1. surface-bound Rh(CH₃CH(CH₂)CH₃)F₂ on RhAl(110) with mixed aluminum–rhodium termination: optB88-vdW//rev-vdW-DF2 (remark: the same calculation in rev-vdW-DF2 missed its lab check) E_f (vs. Rh(s), CH₄(g), HF(g), H₂(g)) 1.34 eV